{"compound": "AuBiCoIn", "space_group": "Pmn2₁", "system": "+4.5% shear, axes [001] and [010]", "method": "r2SCAN meta-GGA", "average nearest-neighbor distance [Å]": 2.647, "minimum first-shell coordination distance d_min of Au [Å]": 2.718, "largest Au–ligand distance in the first coordination shell [Å]": 3.524}
{"compound": "silicon pyrophosphate", "space_group": "P6₃/m", "system": "ε_biax = +2% in the (0001) plane, all other strains zero", "method": "GGA-PBEsol", "average nearest-neighbor distance [Å]": 1.553, "minimum first-shell coordination distance d_min of O [Å]": 1.522, "largest O–ligand distance in the first coordination shell [Å]": 1.574}
{"compound": "MgPbSSe", "space_group": "P6̄m2", "system": "in the PbCdSSe lattice", "method": "rev-vdW-DF2", "average nearest-neighbor distance [Å]": 2.599, "average distance from the Mg site to its 4 nearest neighbors [Å]": 2.695}
{"compound": "AlGa₂O₆Sc", "space_group": "R3", "system": "ε_biax = +3% in the (0001) plane, all other strains zero", "method": "GGA-PBE", "average nearest-neighbor distance [Å]": 1.979, "minimum first-shell coordination distance d_min of Ga [Å]": 1.995, "largest Ga–ligand distance in the first coordination shell [Å]": 2.197}
{"compound": "thallium monoselenide", "space_group": "P6₃/mmc", "system": "ε_biax = +1% in the (0001) plane, all other strains zero", "method": "r2SCAN meta-GGA", "average nearest-neighbor distance [Å]": 2.924, "minimum first-shell coordination distance d_min of Se [Å]": 2.924, "largest Se–ligand distance in the first coordination shell [Å]": 2.989}
{"compound": "GeNi₂Pt₂Si₃", "space_group": "Pm", "system": "ε_biax = +2% in the (100) plane, all other strains zero", "method": "GGA-PBE", "average nearest-neighbor distance [Å]": 2.375, "minimum first-shell coordination distance d_min of Pt [Å]": 2.379, "largest Pt–ligand distance in the first coordination shell [Å]": 3.017}
{"compound": "TiNbN2", "space_group": "P4/mmm", "system": "+3% shear strain between [110] and [001]", "method": "GGA-PBEsol", "average nearest-neighbor distance [Å]": 2.147, "minimum first-shell coordination distance d_min of Ti [Å]": 2.147, "largest Ti–ligand distance in the first coordination shell [Å]": 2.155}
{"compound": "CCrNTi", "space_group": "Cm", "system": "ε_biax = +3% in the (001) plane, all other strains zero", "method": "GGA-PBEsol", "average nearest-neighbor distance [Å]": 2.096, "minimum first-shell coordination distance d_min of Cr [Å]": 2.068, "largest Cr–ligand distance in the first coordination shell [Å]": 2.147}